| compound | symmetry | system | theory | remark | result |
|---|---|---|---|---|---|
| Pm-3n Nb3Pt(100) on Pnma GeSe(001) | - | - | r2SCAN+rVV10 with HSE06 band edges | this method failed a lab check: a barrier's change between two metals on one substrate | electron barrier 0.985 eV; hole barrier 0.347 eV |
| CoPt on an amorphous ZrO$_{2}$ substrate | - | - | r2SCAN with HSE06 band edges | a learned potential made the glass; doubtful | hole barrier 3.10 eV |
| P6$_{3}$/mmc BN (0001)/Fm$\bar{3}$m CeO$_{2}$ (111), lattice match 2 | - | - | r2SCAN+rVV10 with HSE06 band edges | - | valence offset (film less substrate) 0.859 eV; conduction offset (film less substrate) 2.90 eV |
| Cmc2$_{1}$ SrBi$_{2}$Ta$_{2}$O$_{9}$ (100)/Fd$\bar{3}$m C (100) | - | - | r2SCAN+rVV10 | - | shortest distance across 1.23 Å |
| I4/mmm Pt$_{2}$Si (101)/P6$_{3}$mc InN (10$\bar{1}$0) | - | - | r2SCAN+rVV10 | - | shortest distance across 1.75 Å; interface dipole 0.306 eV |
| orthorhombic Ti$_{8}$Ga$_{4}$N | Pmmm, #47 | - | r2SCAN | - | formation energy -0.7 eV per atom |
| GaN/Al0.75Ga0.25N on GaN(0001) | - | - | HSE06+SOC | - | electron barrier from the first layer into the second 0.895 eV; calculated first layer's gap 3.22 eV; calculated second layer's gap 4.54 eV |
| P$\bar{3}$m1 MgO$_{2}$H$_{2}$ (0001)/P$\bar{3}$m1 CaZn$_{2}$As$_{2}$ (0001) | - | - | r2SCAN+rVV10 | - | work of separation 0.365 J/m²; shortest distance across 2.46 Å; interface dipole -1.05 eV |
| Fm-3m Pt(111) on P4/nmm BaHI(001) | - | - | r2SCAN+rVV10 | this method failed a lab check: work of separation | work of separation 0.772 J/m² |
| AgNbO$_{3}$/SrTiO$_{3}$ grown on SrTiO$_{3}$(001) | - | - | a dielectric-dependent hybrid+SOC | - | hole barrier from the first layer into the second 0.602 eV; calculated first layer's gap 2.18 eV; calculated second layer's gap 3.45 eV |
| Fm$\bar{3}$m KI (100)/P6$_{3}$/mmc K$_{3}$As (0001) | - | - | r2SCAN+rVV10 | - | work of separation 0.226 J/m²; shortest distance across 3.36 Å; interface dipole 0.451 eV |
| Ruddlesden-Popper barium orthostannate | - | partner: Ag(111), face: (1 0 0) | r2SCAN+rVV10 | - | work of adhesion to Ag(111) by r2SCAN+rVV10 0.76 J/m²; wetting ratio with Ag(111) by r2SCAN+rVV10 0.32; energy of the interface with Ag(111) by r2SCAN+rVV10 1.59 J/m² |
| amorphous SiO$_{2}$/HfO$_{2}$ interface modified by an oxide layer of 50 at.% Al and 50 at.% Nb on a cation basis | - | - | r2SCAN | a learned potential made the glass | threshold shift 0.032 V; added thickness 2.68 Å; energy per cation from its crystalline oxide 0.207 eV |
| F$\bar{4}$3m AlAs (110)/Ia$\bar{3}$ Lu$_{2}$O$_{3}$ (110) | - | - | r2SCAN+rVV10 | - | work of separation 1.10 J/m²; shortest distance across 1.79 Å; interface dipole 2.23 eV |
| P-62m TaN(10-11) on Fm-3m Li2Te(111) | - | - | r2SCAN+rVV10 | this method failed a lab check: work of separation | work of separation 0.906 J/m² |
| Fm-3m KCl(100) on Fm-3m SrSe(100), fit 2 | - | - | r2SCAN+rVV10 | - | work of separation 0.225 J/m²; shortest distance across 3.45 Å; interface dipole -0.261 eV |